First-principles data

With DFT (r2SCAN), we obtain for an a-SiO2/mostly crystalline HfO2 interface with a 75/25 Zr/Ce mixed-oxide layer (remark: a learned potential made the glass) a ΔVth of -0.289 V, a Δt (thickness added to the stack) of 2.741 angstrom and an energy difference ΔE per cation relative to the parent oxide crystal of 0.394 eV. Calculations on an a-SiO2/mostly crystalline HfO2 interface with a 50/50 Al/In mixed-oxide layer with DFT (r2SCAN) (remark: a learned potential made the glass) yield a ΔVth of 0.037 V, a Δt (thickness added to the stack) of 2.180 angstrom and an energy difference ΔE per cation relative to the parent oxide crystal of 0.444 eV. Calculations on an a-SiO2/mostly crystalline HfO2 interface with a 50/50 Be/Y mixed-oxide layer with DFT (r2SCAN) (remark: a learned potential made the glass) yield a ΔVth of -0.148 V, a Δt (thickness added to the stack) of 1.806 angstrom and an energy difference ΔE per cation relative to the parent oxide crystal of 0.121 eV. With DFT (r2SCAN), we obtain for an a-SiO2/mostly crystalline HfO2 interface with a 75/25 P/Li mixed-oxide layer (remark: a learned potential made the glass) a ΔVth of -0.681 V, a Δt (thickness added to the stack) of 3.216 angstrom and an energy difference ΔE per cation relative to the parent oxide crystal of -0.931 eV. Calculations on an a-SiO2/mostly crystalline HfO2 interface with a 50/50 Ba/Y mixed-oxide layer with DFT (r2SCAN) (remark: a learned potential made the glass) yield a ΔVth of -1.091 V, a Δt (thickness added to the stack) of 2.862 angstrom and an energy difference ΔE per cation relative to the parent oxide crystal of -0.833 eV. With DFT (r2SCAN), we obtain for an a-SiO2/largely crystalline HfO2 stack with a dipole layer of 50% Mg/50% Sc oxide, 10.9×10¹⁴ cations cm⁻² (remark: a learned potential made the glass; this method failed its lab check) a ΔVth of -0.558 V, a Δt (thickness added to the stack) of 2.678 angstrom and an energy difference ΔE per cation relative to the parent oxide crystal of 0.165 eV.